{"compound": "In4NP3", "space_group": "R3m", "method": "r2SCAN-L", "DOS within ~0.2 eV of EF [states/eV per atom]": 0.053}
{"compound": "ZnO", "space_group": "F-43m", "system": "-1.2% uniaxial strain along [001]", "method": "PBEsol", "lowest optical-branch frequency at the BZ center (negative for an imaginary mode) [1/cm]": 381.0}
{"compound": "SrSi2", "space_group": "P63mc", "system": "on the lattice of BaSi2", "method": "r2SCAN", "remark": "doubtful", "electron-phonon resistivity at 300 K [μΩ cm]": 47}
{"compound": "CsKSe", "space_group": "P42/mmc", "method": "r2SCAN", "atomic volume [Å³/atom]": 45}
{"compound": "Ga2BP3", "space_group": "P3m1, trigonal", "system": "-2.4% uniaxial strain parallel to [0001]", "method": "PET-OMat-S (machine-learned potential)", "atomic volume [Å³/atom]": 17}
{"compound": "Cu3AsS4", "space_group": "Pmn2_1, orthorhombic", "system": "+0.5% biaxial strain parallel to (100)", "method": "PBEsol", "DOS within ~0.4 eV of EF [states/eV per atom]": 0.219, "strain-induced change in total energy [meV/atom]": 0.428, "half-trace of the in-plane stress tensor (compression negative) [GPa]": 0.757}
{"compound": "Na2AlH5", "space_group": "P4/mmm, tetragonal", "method": "LDA", "formation enthalpy [eV/atom]": -0.3}
{"compound": "Hf2Mo3Pt", "space_group": "R-3m", "method": "rev-vdW-DF2", "DOS within ~0.2 eV of EF [states/eV per atom]": 0.916}